With r2SCAN+SOC, we obtain for cubic Al6GaBP8 in F-43m, no. 216 a volume of 19.3 Å³/atom.